With r2SCAN + T-matrix and Boltzmann transport, we obtain for O in an interstitial position (O_{i}) in c-boron nitride (1E20 defects/cc, defect charge -2, free-carrier scattering off) (remark: this method missed its lab check on dopants that give free carriers; the defect's scattering is probably a little low) a lattice thermal conductivity κ_L at 200 K of 564 W/m·K, a lattice thermal conductivity κ_L at 400 K of 231 W/m·K and a lattice thermal conductivity κ_L at 600 K of 187 W/m·K.